{"compound": "Mn4FeNi", "space_group": "#123", "method": "r²SCAN", "charge-current spin polarization P_j (majority spin positive) [%]": -5, "lowest plasma frequency ω_p along any direction [eV]": 1.25, "largest principal plasma frequency [eV]": 4.40, "product of bulk resistivity and electron mean free path [10⁻¹⁶ Ω m²]": 12.4, "ρλ along the best axis [10⁻¹⁶ Ω m²]": 8.7, "ρλ along the worst axis [10⁻¹⁶ Ω m²]": 73.5}
{"compound": "CaPtCd2", "space_group": "Pnma", "method": "r²SCAN", "charge-current spin polarization P_j (majority spin positive) [%]": 0.0, "lowest plasma frequency ω_p along any direction [eV]": 3.57, "largest principal plasma frequency [eV]": 4.34, "product of bulk resistivity and electron mean free path [10⁻¹⁶ Ω m²]": 18.6, "ρλ along the best axis [10⁻¹⁶ Ω m²]": 15.3, "ρλ along the worst axis [10⁻¹⁶ Ω m²]": 20.9}